Formula	Space group	Case	Method	Density of states within about 0.2 eV of the Fermi energy [states/eV per atom]
TiTaSi2	P21/m	cell parameters taken from HfTiSi2	SCAN	0.546
Ag2AuZn	Pmm2	-	DFT-PBE	0.272